First-principles data

HSE06 predicts that NaAl11N12 [P1] (middle pair) (remark: doubtful: a hybrid seldom loses a moment, so this one has probably kept a false state from its start) has a calculated widest gap near the Fermi level of 3.430 eV, a calculated gap between filled and empty levels of 1.086 eV, a net spin moment of the cell of 0.000 μB and a largest spin moment on one atom of 0.531 μB.